Simulation summary

isolated F adatom on Ir(110); RPBE (remark: not checked against measurements); adsorption energy relative to the free atom (negative = bound): -3.690 eV
a single Pt adatom on bare TiC(100); RPBE (remark: the same calculation in r2SCAN+rVV10 missed its lab check on metal adatoms); adsorption energy relative to the free atom (negative = bound): -3.934 eV
isolated Sn adatom on Ti(0001); r2SCAN+rVV10 (remark: this method missed its lab check on metal adatoms); adsorption energy relative to the free atom (negative = bound): -4.326 eV
V adatom on bare InP(110); rev-vdW-DF2 (remark: the same calculation in r2SCAN+rVV10 missed its lab check on metal adatoms; the adatom is metastable, as it's lower once it enters or rearranges the surface; it lies within the top layers, so is no ordinary adatom; functionals disagree on its spin); adsorption energy relative to the free atom (negative = bound): -3.488 eV
single Co adatom on Cu(111) with Ru in a quarter of its top layer; r2SCAN+rVV10 (remark: this method missed its lab check on metal adatoms; the slab's magnetism may be an artefact; the added element's arrangement is assumed); adsorption energy relative to the free atom (negative = bound): -3.521 eV
isolated Ti adatom on Rh(110); RPBE (remark: the same calculation in r2SCAN+rVV10 missed its lab check on metal adatoms; the adatom is metastable, as it's lower once it enters or rearranges the surface); adsorption energy relative to the free atom (negative = bound): -6.200 eV
single Zn adatom on Si(100)-(2×1), with one OH and one H on each dimer, and every OH on the same side of the row; r2SCAN+rVV10 (remark: this method missed its lab check on metal adatoms; the adatom is only metastable, as it can react with the surface); adsorption energy relative to the free atom (negative = bound): -0.315 eV
Ge/Ru(0001) (single adatom, 1 ML H in fcc hollows); r2SCAN+rVV10 (remark: not checked against measurements); adsorption energy relative to the free atom (negative = bound): -3.982 eV
isolated V adatom on Ta(110); RPBE (remark: the same calculation in r2SCAN+rVV10 missed its lab check on metal adatoms); adsorption energy relative to the free atom (negative = bound): -4.175 eV
lone iridium adatom on monolayer MoTe2; r2SCAN+rVV10 (remark: this method missed its lab check on metal adatoms); adsorption energy relative to the free atom (negative = bound): -3.437 eV
single Au adatom on single-layer WS2 with its in-plane lattice constant expanded by 3% in both directions; rev-vdW-DF2 (remark: the same calculation in r2SCAN+rVV10 missed its lab check on metal adatoms); adsorption energy relative to the free atom (negative = bound): -0.839 eV
isolated Hf adatom on Al(110); r2SCAN+rVV10 (remark: this method missed its lab check on metal adatoms; the adatom is metastable, as it's lower once it enters or rearranges the surface); adsorption energy relative to the free atom (negative = bound): -5.501 eV
individual zinc atom adsorbed on TiN(111) with a full oxygen adlayer continuing the nitrogen sublattice; rev-vdW-DF2 (remark: the same calculation in r2SCAN+rVV10 missed its lab check on metal adatoms; an idealized termination); adsorption energy relative to the free atom (negative = bound): -0.146 eV
isolated N adatom on Ni(100); r2SCAN+rVV10 (remark: not checked against measurements); adsorption energy relative to the free atom (negative = bound): -5.984 eV
a single F adatom on monolayer 1T-HfSe2; rev-vdW-DF2 (remark: not checked against measurements); adsorption energy relative to the free atom (negative = bound): -3.459 eV
single Cu adatom on bare C54-TiSi2(001); rev-vdW-DF2 (remark: the same calculation in r2SCAN+rVV10 missed its lab check on metal adatoms; the adatom is only metastable, as it can enter the surface; the adatom is metastable, as it's lower once it enters or rearranges the surface; the thin slab distorts; the surface is metastable, as it has a lower form); adsorption energy relative to the free atom (negative = bound): -3.566 eV